DFT results

Task: estimate the the study of a defect (r2SCAN, against HSE06's band edges, with one trapped carrier's self-interaction removed) result for interstitial Cl (Cl_i) in rhombohedral GaIn3O6 (R-3, rhombohedral).
Answer: E_f(defect) at E_F = (E_V + E_C)/2 for the most favorable chemical potentials 4.44 eV and midgap interstitial formation energy E_form relative to the elemental phase 3.24 eV

Task: estimate the the study of a defect (r2SCAN, against HSE06's band edges) result for Th-site Mo (MoTh) in orthorhombic Se5Th2 (Pbcn, orthorhombic).
Answer: E_f(defect) at E_F = (E_V + E_C)/2 for the most favorable chemical potentials 2.75 eV

Q: What does the study of a defect (r2SCAN, against HSE06's band edges) give for the N self-interstitial (N_i) in beta-tantalum oxynitride (P2_1/c, monoclinic)?
A: The E_f(defect) at E_F = (E_V + E_C)/2 for the most favorable chemical potentials is 5.11 eV and the midgap interstitial formation energy E_form relative to the elemental phase is 4.08 eV.

Task: estimate the the study of a defect (r2SCAN, against HSE06's band edges) result for interstitial O (O_i) in rhombohedral In2MgN2 (R-3m, rhombohedral).
Answer: E_f(defect) at E_F = (E_V + E_C)/2 for the most favorable chemical potentials 3.21 eV and midgap interstitial formation energy E_form relative to the elemental phase -1.33 eV

Task: estimate the the study of a defect (r2SCAN, against HSE06's band edges) result for Ta-site Ru (RuTa) in M'-yttrium tantalate.
Answer: E_f(defect) at E_F = (E_V + E_C)/2 for the most favorable chemical potentials 0.63 eV

Q: What does the study of a defect (r2SCAN, against HSE06's band edges) give for Ti-site Cr (CrTi) in orthorhombic O10Sn3Ti2 (Cmm2, orthorhombic)?
A: The E_f(defect) at E_F = (E_V + E_C)/2 for the most favorable chemical potentials is 0.28 eV.

Q: What does the study of a defect (r2SCAN, against HSE06's band edges) give for Na on Sr's site in Sr4Ti3O10 (I4/mmm)?
A: The E_f(defect) at E_F = (E_V + E_C)/2 for the most favorable chemical potentials is 0.28 eV.

Q: What does the study of a defect (r2SCAN, against HSE06's band edges) give for interstitial Na (Na_i) in orthorhombic GeMg2N4Sn (Pmn2_1, orthorhombic)?
A: The E_f(defect) at E_F = (E_V + E_C)/2 for the most favorable chemical potentials is 1.88 eV and the midgap interstitial formation energy E_form relative to the elemental phase is 1.28 eV.

Task: estimate the the study of a defect (r2SCAN+rVV10, against HSE06's band edges) result for Sb-site Cr (CrSb) in rhombohedral Sb2Te3 (antimony telluride) (R-3m, rhombohedral).
Answer: E_f(defect) at E_F = (E_V + E_C)/2 for the most favorable chemical potentials 0.10 eV and E_form (lowest-energy defect site, midgap E_F, growth conditions favouring the defect) 0.10 eV

Task: estimate the the study of a defect (r2SCAN, against HSE06's band edges, with one trapped carrier's self-interaction removed) result for Sn-site Te (TeSn) in orthorhombic Ge3O8Sn (Immm, orthorhombic).
Answer: E_f(defect) at E_F = (E_V + E_C)/2 for the most favorable chemical potentials -0.48 eV

Task: estimate the the study of a defect (r2SCAN, against HSE06's band edges) result for Ge-site vanadium in cubic GeIn4S4 (Pa-3, cubic).
Answer: E_f(defect) at E_F = (E_V + E_C)/2 for the most favorable chemical potentials 2.98 eV

Task: estimate the the study of a defect (r2SCAN, against HSE06's band edges) result for Zr-site Au (AuZr) in polar orthorhombic zirconia.
Answer: E_f(defect) at E_F = (E_V + E_C)/2 for the most favorable chemical potentials 2.49 eV

Task: estimate the the study of a defect (r2SCAN, against HSE06's band edges) result for Fe on Ge's site in Be2Ge2As3P (C2).
Answer: E_f(defect) at E_F = (E_V + E_C)/2 for the most favorable chemical potentials 1.46 eV and E_form (lowest-energy defect site, midgap E_F, growth conditions favouring the defect) 1.46 eV

Task: estimate the the study of a defect (r2SCAN, against HSE06's band edges) result for Te-site Sb (SbTe) in monoclinic Cu2SSiTe3Zn (Cm, monoclinic).
Answer: E_f(defect) at E_F = (E_V + E_C)/2 for the most favorable chemical potentials 0.80 eV

Task: estimate the the study of a defect (r2SCAN, against HSE06's band edges, with one trapped carrier's self-interaction removed) result for interstitial F (F_i) in barium tetragermanate-type BaO9Si4 (P321, trigonal).
Answer: E_f(defect) at E_F = (E_V + E_C)/2 for the most favorable chemical potentials 1.05 eV and E_f(F_i) at E_F = E_VBM + E_g/2 with μ_F at its elemental value -2.14 eV

Task: estimate the the study of a defect (r2SCAN+rVV10, against HSE06's band edges) result for interstitial H (H_i) in monoclinic B2C18F12O4 (P2_1/c, monoclinic).
Answer: E_f(defect) at E_F = (E_V + E_C)/2 for the most favorable chemical potentials 1.64 eV